DFT results

[HSE06] KBaP (F-43m): calculated band gap = 1.8 eV
[SOGGA] Co2Rh3Al3 (P4/mmm): density of states within about 0.2 eV of the Fermi level = 0.858 states/eV per atom, spin polarisation near the Fermi level = -63.99 %, largest spin moment on one atom = 1.391 μB
[HSE06@PBE] BaCdAsF (P4/nmm), in the BaCdSbF lattice: calculated smallest direct gap = 1.397 eV
[MACE-MPA-0 (machine-learned potential)] Sr2HfNbS6 (P4/mmm): formation energy = -1.5 eV/atom
[GAM] Nb3S2Te4 (P3m1) (remark: doubtful: it includes the strain energy of another functional's geometry): formation energy = -0.2 eV/atom
[PET-OMat-S (machine-learned potential)] ilmenite-type ZnTiO3 (R-3): bulk modulus = 169 GPa
[LDA+U] LaHI2 (R3m) (remark: doubtful): electron effective mass = 1.69 m_e
[BEEF-vdW] ordered MgPt2Al0.5Ga1.5 (C2) (remark: doubtful: it includes the strain energy of another functional's geometry): energy relative to the Fmm2 order = -0.541 meV/atom